DFT results

Calculations on the Ba₂ZnGe₂OS₆ (201) surface (space group P4̄2₁m, #113) with DFT (r2SCAN) yield a valence band maximum below the vacuum level of 5.55 eV.

Calculations on the (110) surface of TaVO4 (space group P-421m) with r²SCAN+rVV10 yield a valence band maximum below the vacuum level of 5.34 eV.

With r²SCAN+rVV10, we obtain for the LiSr₃AlAs₂Se₂ (112) surface (space group P2/m, #10) a valence band maximum below the vacuum level of 4.06 eV.

With DFT (r2SCAN), we obtain for the (110) surface of Mg2MnO4 (space group P4122) a valence band maximum below the vacuum level of 5.77 eV.

Calculations on the LuHf₂Pt₃Sn₂Bi (001) surface (space group P4̄m2, #115) with DFT (r2SCAN) yield a valence band maximum below the vacuum level of 3.63 eV.

Calculations on the La₂SnS₅ (010) surface (space group Pbam, #55) with r²SCAN+rVV10 yield a valence band maximum below the vacuum level of 5.93 eV.

Calculations on the (110) surface of tetragonal TlInTe2 (space group I4/mcm) with DFT (r2SCAN) yield a valence band maximum below the vacuum level of 4.65 eV.

With r²SCAN+rVV10, we obtain for the Bi₂GeS₄ (0001) surface (space group R3̄m, #166) a valence band maximum below the vacuum level of 6.25 eV.

Calculations on the BaBi₂Te₄ (100) surface (space group Pnma, #62) with r²SCAN+rVV10 yield a valence band maximum below the vacuum level of 4.71 eV.

Calculations on the Rh2O3(II)-type Al₂O₃ (100) surface with DFT (r2SCAN) yield a valence band maximum below the vacuum level of 6.34 eV.

Calculations on the triclinic WO₃ (001) surface (space group P1̄, #2) with DFT (r2SCAN) yield a valence band maximum below the vacuum level of 8.11 eV.

Calculations on the Mg₂ZrO₄ (110) surface (space group P4₁22, #91) with DFT (r2SCAN) yield a valence band maximum below the vacuum level of 5.92 eV.